compound, space group, case, functional, surface energy [J/m2]
(100)-oriented orthorhombic CaPtCu surface, Pnma, -, r2SCAN+rVV10, 1.4
MnCu12Ga3, P4/mmm, (001) surface, r2SCAN, 1.6